DFT results

Crystal, Symmetry, Case, Theory, Remark, Result
Co4HfZrSi4, No. 12, "-2.4% equibiaxial strain in (001), other strain components zero", PBE+rVV10L, -, DOS within ~0.2 eV of EF 0.487 states/eV per atom
SnGePCl, -, "2D form, +0.75% in-plane biaxial strain", DFT-PBEsol, -, "strain energy 0.306 meV atom⁻¹; average in-plane stress σ2D (+ tensile, − compressive) 0.526 N/m"
MnFe4Co2, Fmm2, -, DFT-PBEsol, doubtful: it includes the strain energy of another functional's geometry, ΔEf 0.05 eV atom⁻¹
Mn3FeNi4, P4/mmm, +1% biaxial strain in the (001) plane, PET-OMat-S (machine-learned potential), -, strain energy 0.413 meV atom⁻¹; mean in-plane stress σ∥ (positive = tensile) 0.517 GPa
Pb3S2Se, No. 139, uniaxial strain ∥ [001]: +1.5%, DFT-r2SCAN, -, strain energy 2.343 meV atom⁻¹; uniaxial stress σ (positive in tension) 1.757 GPa
InBN2, R3m, at 4 GPa, DFT-r2SCAN, -, mean atomic volume 10.4 A^3/atom
TaVMoC3, P3m1, -, DFT-PBEsol, -, ΔEf -0.36 eV atom⁻¹
Sn2PbSi5, No. 111, -, DFT-PBEsol, -, lowest optical-branch frequency at the BZ center (negative for an imaginary mode) 51.11 cm^-1
rhombohedral KNbO3, R3m, -, GW (G0W0@PBE), -, theoretical minimum vertical band gap 4.781 eV
EuZnAlP2, No. 10, -, SevenNet-l3i5 (machine-learned potential), doubtful: it relaxed to a cell whose proportions differ from the given one's by over 8%, mean atomic volume 20.3 A^3/atom
LiCu3, No. 139, "(110) biaxial strain, ε = -1%", PET-MAD-S 1.6 (machine-learned potential), -, mean atomic volume 11.4 A^3/atom
Cd2SeTe, No. 166, applied [1-100]–[0001] shear of +4.5%, DFT-PBEsol, -, DOS within ~0.2 eV of EF 0.325 states/eV per atom; average band velocity magnitude at EF 4.647 10⁵ m/s; strain energy 5.337 meV atom⁻¹; σ_shear 1.529 GPa
WTiS3Se, No. 156, -, GFN1-xTB (tight binding), -, C33 78.09 GPa; C44 5.61 GPa; Poisson's ratio (Voigt–Reuss–Hill average) 0.323
BaBiO2Cl, Cmcm, -, PET-MAD-S 1.6 (machine-learned potential), -, mean atomic volume 22.1 A^3/atom
KLiO8Br2, No. 166, 5 GPa, DFT-PBEsol, -, mean atomic volume 12.6 A^3/atom
HfZr3S8, No. 121, -, AM05, doubtful: it includes the strain energy of another functional's geometry, ΔEf -1.39 eV atom⁻¹